Relaxed structures from a DFT study of SiH3N(CH3)2 adsorbed on Si-terminated Mo3Si(110) precovered with 16.3 O per nm²

They can include metastable forms and reference structures, such as a clean host or a free molecule. Learned potentials proposed many of the starting structures, and made any amorphous part.

A slab (Mo48O22Si24), relaxed in rev-vdW-DF2 with the first 32 atoms held:
94
Lattice="11.9807 0 0 -3.9936 11.2955 0 0 0 25" pbc="T T F"
Si 5.99 0 6
Si 9.984 1.412 6
Si 1.997 2.824 6
Si 5.99 4.236 6
Si -1.997 5.648 6
Si 1.997 7.06 6
Si 5.99 8.472 6
Si -1.997 9.884 6
Mo 0.499 0.706 6.865
Mo 3.494 0.706 6.865
Mo -0.499 3.53 6.865
Mo 8.486 3.53 6.865
Mo 4.493 6.354 6.865
Mo 7.488 6.354 6.865
Mo 0.499 9.178 6.865
Mo 3.494 9.178 6.865
Mo 7.987 0.706 7.729
Mo 5.99 2.118 7.729
Mo 3.994 3.53 7.729
Mo 1.997 4.942 7.729
Mo 0 6.354 7.729
Mo -1.997 7.766 7.729
Mo 7.987 9.178 7.729
Mo 5.99 10.589 7.729
Mo 1.498 2.118 8.594
Mo 10.483 2.118 8.594
Mo 6.489 4.942 8.594
Mo 9.485 4.942 8.594
Mo 2.496 7.766 8.594
Mo 5.491 7.766 8.594
Mo -1.498 10.589 8.594
Mo 1.498 10.589 8.594
Si -0.035 4.305 9.423
Si 3.982 5.595 9.405
Si 7.993 7.022 9.394
Si 7.995 11.247 9.389
Si 4.019 1.367 9.454
Si 8.048 2.823 9.506
Si -0.041 8.503 9.486
Si 4.041 9.932 9.457
Mo 5.488 3.46 10.326
Mo 2.531 3.563 10.303
Mo 1.482 6.327 10.316
Mo -2.563 9.101 10.324
Mo 6.548 0.744 10.437
Mo -1.458 6.413 10.438
Mo 6.497 9.223 10.412
Mo 9.465 0.634 10.479
Mo 0.016 2.173 10.928
Mo 5.935 6.289 11.021
Mo 3.953 7.706 10.99
Mo 2.032 9.212 11.014
Mo 2.01 0.724 11.218
Mo 7.945 4.956 11.34
Mo 0.012 10.62 11.341
Mo 10.08 3.609 11.374
Mo 8.194 7.652 11.948
Mo 4.377 2.135 12.05
Mo 0.618 4.834 12.005
O 10.887 0.801 12.068
Mo 3.443 4.796 12.107
Mo 7.582 2.221 12.177
Mo 4.357 10.151 12.222
Mo -0.269 7.851 12.283
Mo 7.003 10.103 12.744
O -3.073 11.03 12.788
Si -2.357 9.543 12.869
Si 2.373 7.344 13.019
O 1.492 8.773 12.971
O 4.781 0.3 13.099
O 2.59 1.595 13.073
O 7.292 4.002 13.108
Si -1.824 6.027 13.112
O 8.526 6.01 13.138
O 9.458 2.529 13.152
Si 1.273 2.591 13.19
O -1.128 4.557 13.195
Si 5.865 4.81 13.195
O -0.771 9.69 13.174
Si 6.402 0.232 13.3
O 0.988 6.454 13.314
Si 5.034 7.363 13.423
O 4.652 3.723 13.522
O 1.926 4.086 13.502
Si 10.599 1.465 13.644
O 5.575 8.923 13.614
O 8.345 8.806 13.707
O 3.3 10.296 13.873
O 6.952 1.613 13.951
O -1.269 7.266 13.987
O 0.037 2.117 14.187
O 5.868 6.132 14.204
O 3.524 7.217 14.182
O 10.228 0.05 14.294
